DFT results

Pd13Al2(1 0 0) [C2/m, #12]
functional: DFT-r2SCAN
work function: 4.86 eV